DD-PBE0 on HSE06 geometries predicts that Ga on Ge's site next to Si on Ge's site in rutile GeO2 (P42/mnm) (charge +1, spin 1, about Cs symmetry, nucleus: Ge with 6 O at 1.82 to 1.98 Å, 1.98 Å from the atom with the most spin) has a nuclear quadrupole coupling constant CQ of ⁷³Ge of 20.8 MHz and a net unpaired spin inside the atomic Voronoi polyhedron of -0.008 electrons.
DD-PBE0 on HSE06 geometries predicts that the Ge–Ge complex (GeLa–GeLa) in hexagonal La2O3 (charge +1, spin 1/2, about C1 symmetry, nucleus: Ge with 4 O at 1.75 to 1.79 Å, part of the defect, 3.76 Å from the atom with the most spin) (remark: this charge is never the stable one) has a nuclear quadrupole coupling constant CQ of ⁷³Ge of -21.0 MHz and a net unpaired spin inside the atomic Voronoi polyhedron of 0.001 electrons.
r2SCAN on HSE06 geometries gives Ge on Y's site next to Ge on Y's site in cubic Y2O3 (Ia-3) (charge +1, spin 1/2, on the Y site with 6 O at a mean 2.28 Å and the Y site with 6 O at a mean 2.28 Å, about C1 symmetry, nucleus: Ge with 3 O at 1.82 to 1.89 Å, part of the defect and with the most spin) (remark: this charge is never the stable one; the sign means little, as η is near 1) a nuclear quadrupole coupling constant CQ of ⁷³Ge of 18.3 MHz.
PBEsol on HSE06 geometries predicts that the Ca–Ge complex (CaAl–GeAl) in α-Al2O3 (charge +2, spin 1, about C1 symmetry, nucleus: Ge with 6 O at 1.87 to 1.93 Å, part of the defect, 5.3 Å from the atom with the most spin) has a nuclear quadrupole coupling constant CQ of ⁷³Ge of -3.50 MHz and a net unpaired spin inside the atomic Voronoi polyhedron of 0.000 electrons.
PBEsol on HSE06 geometries predicts that Ge on Si's site next to Si on N's site in β-Si3N4 (P63/m) (charge +2, spin 1/2, on the N site with 3 Si at a mean 1.74 Å, about Cs symmetry, nucleus: Ge with 5 N at 2.50 to 2.87 Å and 3 Si at 2.50 to 2.83 Å, part of the defect and with the most spin) has a nuclear quadrupole coupling constant CQ of ⁷³Ge of -89.5 MHz and a net unpaired spin inside the atomic Voronoi polyhedron of 0.280 electrons.
PBEsol on HSE06 geometries predicts that the Ge–Mg complex (GeIn–MgIn) in bixbyite In2O3 (Ia-3) (charge +1, spin 1/2, on the In site with 6 O at a mean 2.18 Å and the In site with 6 O at a mean 2.19 Å, about C1 symmetry, nucleus: Ge with 6 O at 1.91 to 1.98 Å, part of the defect, 5.12 Å from the atom with the most spin) (remark: a lower, rearranged state exists) has a nuclear quadrupole coupling constant CQ of ⁷³Ge of -10.8 MHz and a net unpaired spin inside the atomic Voronoi polyhedron of 0.000 electrons.
r2SCAN on HSE06 geometries gives the Ge–Cu complex (Ge_Si–Cu_i) in alpha-quartz SiO2 (P3_221) (charge +2, spin 1/2, about C1 symmetry, nucleus: Ge with 4 O at 1.68 to 1.81 Å, part of the defect, 2.84 Å from the atom with the most spin) a nuclear quadrupole coupling constant CQ of ⁷³Ge of -49.1 MHz and a net unpaired spin inside the atomic Voronoi polyhedron of 0.000 electrons.
HSE06 hybrid DFT gives the Fe–Ge complex (FeGa–GeGa) in alpha-GaN (charge 0, spin 2, about C1 symmetry, nucleus: Ge with 4 N at 1.83 to 1.89 Å, part of the defect, 3.22 Å from the atom with the most spin) a nuclear quadrupole coupling constant CQ of ⁷³Ge of 18.7 MHz, an asymmetry parameter η of 0.21, a net unpaired spin inside the atomic Voronoi polyhedron of 0.004 electrons, an atomic p spin population ρp (PAW sphere) of 0.001 electrons and a d-orbital spin population in the atom's PAW sphere of 0.002 electrons.
DD-PBE0 on HSE06 geometries predicts that the Ge–S complex (GeC–SC) in cubic diamond (C) (charge -1, spin 1/2, about Cs symmetry, nucleus: Ge with 3 C at 1.77 to 1.78 Å and 1 S at 1.98 Å, part of the defect, 2.71 Å from the atom with the most spin) has a nuclear quadrupole coupling constant CQ of ⁷³Ge of -13.7 MHz and a net unpaired spin inside the atomic Voronoi polyhedron of 0.007 electrons.